Simulation summary

Task: estimate the r²SCAN+rVV10 in VASP result for Si(nPr)Cl3 adsorbed on bare Mo(110) (coverage 0.89 per nm², intact) (remark: this method missed its lab check; at best metastable, as a reacted form is lower in r2SCAN+rVV10).
Answer: E_slab+ads − E_slab − E_ads,free -1.03 eV

Task: estimate the HSE06-D3(BJ)//r²SCAN+rVV10 with a CCSD(T) cluster correction result for the reaction O-H* + GaMe3 → O-GaMe2* + CH4 (first ligand exchange) on a-SiO2 surface with an areal OH density of 4.1 × 10¹⁴ cm⁻² (1.45 nm² cell) (remark: r2SCAN+rVV10 missed its lab check on barriers; one patch of a glass that a learned potential made).
Answer: energy barrier relative to the adsorbed reactants 0.52 eV, TS energy relative to isolated reactants -0.27 eV, ΔE‡_rev (adsorbed products → TS) 1.52 eV and largest energy rise from any state to any later state along the reaction coordinate, including product desorption 0.52 eV

Task: estimate the rev-vdW-DF2 result for the band of the antisymmetric N-H stretch of weakly hydrogen-bonded NH2 bonded to Si (4 modes per cell) at the reacting site before the step N-MoF5* + N2H4 → N-MoF4(NHNH2)* + HF (earlier: MoF6 binds at N-H and loses F as HF; one surface proton had also moved) on β-Si3N4(0001) with 6.0 NH2 and 6.0 NH per nm² (1.5 nm² cell) (remark: not checked against measurements).
Answer: infrared intensity per cell for polarization perpendicular to the surface 13 km/mol

Q: What does r²SCAN give for an O atom (bonded to 2 In and 1 Ga; 2.66 Å from the defect) at an O vacancy (charge 0; the missing O was bonded to 2 In and 2 Zn; nearest metals Zn at 1.6 Å, Zn at 1.9 Å, In at 2.1 Å, In at 2.5 Å and Ga at 3.4 Å) in amorphous mixed oxide of indium, gallium and zinc in the atomic proportions 2:1:1 (remark: such values missed their lab check; a learned potential made the glass)?
A: The oxygen-17 quadrupolar coupling C_Q is 5.82 MHz and the quadrupole asymmetry parameter η is 0.58.

Q: What does HSE06 ΔSCF on r²SCAN+rVV10 geometries give for a surface O atom (bonded to 2 Ge; level with the surface's top heavy atom; one of 6 alike) of bare (110) surface of rutile GeO2 (remark: its lab check passed, but had no case like this)?
A: The vacuum-referenced O 1s core-level binding energy calibrated against one experimental peak is 536.54 eV and the EB(O 1s) − EB(substrate O 1s) is -1.52 eV.

Q: What does scalar-relativistic Hartree-Fock give for a free pair of neutral lanthanum and iridium atoms (lowest electronic state found, relative to the separate atoms) (remark: not checked against measurements)?
A: The interaction energy at a separation of 0.9 Å is 537.3 eV and the interaction energy at a separation of 1 Å is 332.5 eV.

Task: estimate the ωB97M-V//ωB97X-D3(BJ) result for the gas-phase dissociation GaMe2(OtBu)⁻ → GaMe2⁻ + OtBu (remark: not checked against measurements; the ion is at best metastable).
Answer: dissociation energy at 0 K 3.13 eV

Q: What does RPBE//r²SCAN+rVV10 give for the reaction HF(g) → HF(surface, split or whole) on Al2O3 (amorphous, initially bare) after HF adsorption to a surface coverage of 7.2 per square nanometer (1.11 nm² cell) (remark: not checked against measurements; a rebuilt layer, which a real surface needn't reach; one patch of a glass that a learned potential made)?
A: The mean differential reaction energy over the range from zero to this coverage is -1.15 eV and the mean energy of reaction for raising the coverage from 5.4 per nm² to this value is -1.11 eV.

Q: What does HSE06 give for the vacancy-Mg pair (v_{Al}–Mg_{Al}) in AlN (in the lowest form on its migration path) (remark: the pair may not be bound; a rival form or path lies close; not checked against measurements)?
A: The minimum principal component of the elastic dipole tensor, charge state -4, Fermi level at the valence band maximum (positive for expansion) is -10.7 eV, the middle of the three eigenvalues of the elastic dipole P, charge state q = -4, Fermi level pinned at the VBM, P > 0 for expansion is 35.3 eV and the elastic dipole tensor, max. principal value (q = -4, EF at VBM, > 0 for expansion) is 36.1 eV.

Q: What does r²SCAN ΔSCF on HSE06 geometries give for an O atom (bonded to 1 Si at 1.64 Å and 2 Hf at 2.15 to 2.23 Å; 2.2 Å from the defect's centre; 0.1 Å into the amorphous SiO2 from the interface) at an O vacancy with added 2 H (charge 0; 0.3 Å into the amorphous SiO2 from the interface) in a stack of interface model of monoclinic HfO2(001) on a-SiO2 (remark: atoms' shifts narrowly missed their lab check; one small model of the interface; atoms move off their sites; includes this model's interface dipole)?
A: The O 1s binding energy shift with respect to the average peak position within the monoclinic HfO2 without the defect is 0.86 eV.

Task: estimate the PBEsol ΔSCF on HSE06 geometries result for an N atom (bonded to 3 Si at 1.70 to 1.81 Å; 1.7 Å from the defect's centre; 0.9 Å into the 4H-SiC from the interface) at a Si dangling bond (backed by two C and one N) (charge +1; 0.9 Å into the 4H-SiC from the interface) in a stack of nitrided SiO2 on 4H-SiC(11-20) (remark: atoms' shifts narrowly missed their lab check; one small model of the interface).
Answer: binding-energy separation between the N 1s core level and the 4H-SiC VBM (calibrated with one measured line) 397.64 eV

Q: What does ωB97X-D3(BJ) give for gaseous NHBr (name: bromohydridonitrogen)?
A: The Hirshfeld partial charge on nitrogen is -0.18 e, the Hirshfeld partial charge on hydrogen is 0.12 e, the Hirshfeld partial charge on bromine is 0.06 e, the Hirshfeld spin density on N is 0.77, the Hirshfeld spin density on H is 0.03 and the Hirshfeld spin density on Br is 0.20.

Q: What does RPBE//r²SCAN+rVV10 give for initially bare Si0.5Ge0.5(100), with buckled dimers (p(2×2)), after adsorbing 13.1 Br per nm² (1.23 nm² cell) (remark: a rebuilt layer, which a real surface needn't reach; one random arrangement of the alloy; r2SCAN+rVV10 missed its lab check on level shifts)?
A: The vacuum level shift relative to the unmodified surface, referenced to the electrostatic potential deep in the slab is 0.78 eV.

Q: What does r²SCAN give for an In atom (neighbours O at 2.09, 2.09, 2.13, 2.23 and 2.40 Å; nearest metal Zn at 3.02 Å; 5.68 Å from the defect) at an O vacancy (charge +1; the missing O was bonded to 1 Ga and 2 Zn; nearest metals Zn at 1.8 Å, Ga at 1.8 Å, Ga at 2.8 Å, Zn at 2.9 Å and Zn at 3.4 Å) in amorphous mixed oxide of indium, gallium and zinc in the atomic proportions 1:3:6 (remark: not checked against measurements; a learned potential made the glass; it may ionize in a larger cell; this method's Ga and In couplings were 30 to 70% too small in two measured radicals; the isotropic part lacks core polarization; this form is never the stable one in HSE06)?
A: The isotropic hyperfine constant A_iso of ¹¹⁵In is 69.0 MHz, the weakest principal hyperfine coupling to the indium-115 nucleus is 68.4 MHz, the intermediate-magnitude principal value of the ¹¹⁵In hyperfine tensor is 68.5 MHz and the ¹¹⁵In hyperfine interaction along the principal axis of strongest coupling is 70.0 MHz.

Task: estimate the ωB97X-D3(BJ) result for gaseous RhF(NH2)⁻ (triplet, anion of: amidofluororhodium).
Answer: d(Rh–F) 1.984 Å, d(Rh–N) 1.988 Å and F–Rh–N interatomic angle 175 deg

Q: What does r²SCAN+rVV10+SOC give for Mo-site In in free-standing 2H-MoS2 single layer (remark: such values missed their lab check)?
A: The (+1/0) charge transition level above the VBM is -0.05 eV, the (+1/0) charge transition level below the CBM is 1.78 eV and the absolute (+1/0) transition level (vacuum level = 0) is -6.18 eV.

Task: estimate the LDA on r²SCAN+rVV10 geometries result for a 180° domain wall on the (010) plane of Pca2_1 HfO2 (with the tetragonal pattern reversed and the polar layers in register, which is locally Pbca, at -2% biaxial strain across the polar axis) (remark: not checked against measurements).
Answer: domain wall formation energy per unit area -74.7 mJ/m² and barrier for the whole wall to move one step, with oxygen staying in its cation tetrahedron 482.9 mJ/m²

Task: estimate the TASK result for near-interface H interstitial in Si4O5N2/Si(001) (1.9 Å into the amorphous Si4O5N2 from interface 2, bonded to 1 N at charge +1, bonded to 1 Si at charge -1) (remark: one site in one model; shallow levels aren't counted; its depth differs with its charge).
Answer: charge state of lowest formation energy with EF at the silicon valence band edge 1 e and stable charge state at the Si CBM -1 e

Task: estimate the RPBE//r²SCAN+rVV10 result for the reaction Si3H8(g) → SiH(SiH3)2* + H* (dissociative adsorption) at two neighbouring rebonded atoms at a step's foot (bare Si and bare Si) on clean 2×1-reconstructed Si(001) surface containing rebonded SB steps (4.73 nm² cell) (remark: r2SCAN+rVV10 missed its lab check on barriers; other bonds change too; the steps were kept buckled, though a level form with spins is lower in some methods).
Answer: activation barrier relative to the adsorbed state 0.00 eV, ETS relative to separated reactants 0.11 eV and Ea,overall (largest energy increase from any state to a later one) 0.11 eV

Q: What does r²SCAN+rVV10 on r²SCAN geometries give for an additional Cu atom in organosilicate glass (SiCOH) containing one CH3 group for every three Si (mean over cells' lowest sites) (remark: not checked against measurements; the glass is a bond-switching model; inside a band)?
A: The (+2/+1) charge transition level above the VBM is -0.02 eV.

Task: estimate the PBEsol on rescaled r²SCAN geometries result for a free-standing 1.85 nm thick (100) film of Ag (space group Fm-3m) (9 atomic layers, 300 K, current along [001]) (remark: not checked against measurements).
Answer: ballistic electrical conductance per unit transverse length 19.2 G₀/nm, ballistic conductance per unit area 0.814 ×10¹⁵ S/m², ballistic conductance per area normalized to the bulk value 0.935 and conductivity ratio σ/σ_bulk assuming equal, constant relaxation times 0.896

Task: estimate the LAK on r²SCAN geometries result for an O atom (bonded to 1 In, 1 Ga and 1 Zn; 3.29 Å from the defect) at an O vacancy (charge +2; the missing O was bonded to 1 Ga and 2 Zn; nearest metals Zn at 1.9 Å, Zn at 2.1 Å, Ga at 2.6 Å, Ga at 3.1 Å and Zn at 3.2 Å) in amorphous mixed oxide of indium, gallium and zinc in the atomic proportions 1:1:2 (remark: such values missed their lab check; a learned potential made the glass).
Answer: oxygen-17 quadrupolar coupling C_Q 5.66 MHz

Q: What does LDA give for polar orthorhombic (Pca21) Hf0.5Zr0.5O2 with Ca on 3.12% of the cation sites and compensating vacancies on 1.56% of the O sites ((111) film at +3% biaxial strain, one quasi-random Zr16Hf15CaO63 cell, single domain, axis 1 the long one and 3 along the polarization as counted from fluorite) (remark: not checked against measurements)?
A: The elastic stiffness constant C44 is 72 GPa, the elastic stiffness constant C55 is 56 GPa and the elastic stiffness constant C66 is 91 GPa.

Q: What does harmonic transition-state theory on r²SCAN+rVV10//rev-vdW-DF2 give for the surface step CHCHCHC* + O* → CCHCHC* + OH* on the (111) face of iridium (remark: the same calculation in rev-vdW-DF2 missed its lab check on barriers)?
A: The log₁₀(k1/s⁻¹), forward step, per site with θ = 1 for each adsorbed reactant, T = 200 °C is -1.1, the log₁₀(k1/s⁻¹), forward step, per site with θ = 1 for each adsorbed reactant, T = 300 °C is 1.5, the log₁₀(k1/s⁻¹), forward step, per site with θ = 1 for each adsorbed reactant, T = 400 °C is 3.3 and the log10 of the reverse rate constant in s⁻¹ at 300 °C, per site at unit coverages is 0.5.

Q: What does HSE06 give for IrGa2 (space group Cmcm) (r2SCAN structure, axes a < c < b)?
A: The ρλ along the a axis at constant λ is 9.47 ×10⁻¹⁶ Ω m², the ρ₀λ product along b (constant mean free path approximation) is 62.0 ×10⁻¹⁶ Ω m², the ρλ along the c axis at constant λ is 54.9 ×10⁻¹⁶ Ω m² and the ρλ product (constant mean free path, from the direction-averaged conductivity) is 21.4 ×10⁻¹⁶ Ω m².

Task: estimate the harmonic transition-state theory on r²SCAN+rVV10//rev-vdW-DF2 result for the reaction Ru(EtCp)(dmpd)* + O* → Ru(cyclo[C(CHCH3)CHCHCHCH])(dmpd)* + OH* on Ru(0001) (dmpd: 2,4-dimethylpentadienyl) (remark: the same calculation in rev-vdW-DF2 missed its lab check on barriers; no saddle, and the path may rise further).
Answer: log10 of the reverse rate constant in s⁻¹ at 300 °C, per site at unit coverages -19.4

Q: What does scalar-relativistic PBE0 give for a free pair of neutral sulfur and platinum atoms (lowest electronic state found, head-on collision, by centre-of-mass energy) (remark: not checked against measurements; lacks spin-orbit coupling, which matters here)?
A: The closest-approach distance at 1 eV is 1.617 Å, the closest-approach distance at 3 eV is 1.566 Å, the closest-approach distance at 10 eV is 1.450 Å, the closest-approach distance at 30 eV is 1.279 Å and the closest-approach distance at 100 eV is 1.048 Å.

Q: What does ωB97M-V//ωB97X-D3(BJ) give for the gas-phase ion-pair formation e⁻ + BH(OiPr) → BH⁻ + OiPr⁺ (rearranged) + e⁻ (remark: not checked against measurements)?
A: The thermodynamic threshold energy at 0 K is 10.52 eV.

Task: estimate the r²SCAN result for an O atom (bonded to 1 In and 3 Zn; 3.10 Å from the defect) at an O vacancy holding two H (charge +2; as one H on metal and a hydroxyl; the missing O was bonded to 3 In and 1 Ga; nearest metals Ga at 1.8 Å, In at 2.3 Å, In at 2.3 Å, In at 2.3 Å and In at 3.5 Å) in amorphous mixed oxide of indium, gallium and zinc in the atomic proportions 5:1:3 (remark: such values missed their lab check; a learned potential made the glass).
Answer: oxygen-17 quadrupolar coupling C_Q 3.11 MHz and quadrupole asymmetry parameter η 0.07

Task: estimate the DD-RSH-CAM result for an interstitial P atom in ScAl7N8 (space group Cm) (an ordered alloy) (remark: a lower state may be missing; this method missed its lab check).
Answer: (0/-1) charge transition level above the VBM 4.11 eV and (0/-1) charge transition level below the CBM 1.90 eV

Task: estimate the r²SCAN result for the nearest metal to an H on metal at interstitial H (charge -1) in amorphous InGaZnO4 (remark: such values missed their lab check, which had only other elements; a learned potential made the glass; some sites include a lasting rearrangement of the glass; most sites probably have a lower form).
Answer: mean magnitude of the ¹¹⁵In quadrupolar coupling constant C_Q over 16 sites where that atom is In 223 MHz, magnitude of the ¹¹⁵In NQCC C_Q, lowest of 16 In-occupied sites 112 MHz, ¹¹⁵In quadrupole coupling e²qQ/h (C_Q), largest magnitude among 16 sites occupied by In 420 MHz, 1σ spread in the magnitude of C_Q(¹¹⁵In) across 16 In sites 87 MHz, size of the quadrupole coupling C_Q of ¹¹⁵In (mean over the 8 sites where it's bonded to 4 O and 1 H) 247 MHz and size of the quadrupole coupling C_Q of ¹¹⁵In (mean over the 8 sites where it's bonded to 5 O and 1 H) 199 MHz

Q: What does ωB97M-V//ωB97X-D3(BJ) give for gaseous PH2(OSiMe3) (name: (trimethylsiloxy)phosphine) (remark: not checked against measurements; the ion is at best metastable)?
A: The EA_ad is -0.58 eV and the anion vertical electron detachment energy (VEDE) is 2.01 eV.